Calculated properties

Al₃Co in P6₃/mmc, No. 194, (0001) face, 7.5 Å slab by r²SCAN → average nearest-neighbour interatomic distance 2.429 Å, slab thickness between the outermost nuclei 6.168 Å, smallest interatomic separation 2.379 Å
Ga₆Y in P4/nbm, No. 125, (101) face, 9.2 Å slab by HSE → computed band gap Eg 0.0 eV
AgPd₅Si in P4/mmm, No. 123, substitutional Cd on the Ag site, substitution level 1/4 by GGA-PBEsol → substitutional energy -1.0 eV
ZrPd2Au in I4/mmm by EAM (force field) → incompressibility 155 GPa
PS₃Se₄Y₈ in R-3m, No. 166 by HSE12s → average DOS within approximately ±0.4 eV of the Fermi level 0.335 states/eV per atom
GaNi₃Te₂, nanosheet by r2SCAN+SOC → average DOS within approximately ±0.4 eV of the Fermi level 0.587 states/eV per atom
Al₄Au₃Ca₂Si₂ in Cmmm, No. 65, (110) face, 4.1 Å slab by vdW-DF-cx → electron work function 3.7 eV
rutile-type iridium oxide, (101) face, 12.9 Å slab by r²SCAN → surface energy 2.0 J/m^2
RuY₈ in P-62m, No. 189 by HSE → average DOS within approximately ±0.4 eV of the Fermi level 0.962 states/eV per atom
fluorite-type platinum dialuminide, substitutional Lu on the Pt site, substitution level 1/16 by TM (remark: doubtful: it includes the strain energy of another functional's geometry) → substitutional energy 2.4 eV
BaPtZn in P6₃/mmc, No. 194 by vdW-DF3-opt1 (remark: doubtful) → average DOS within approximately ±0.4 eV of the Fermi level 0.406 states/eV per atom
PdTa₈ in I4/mmm, No. 139, (100) face, 14.4 Å slab by LDA → electron work function 3.5 eV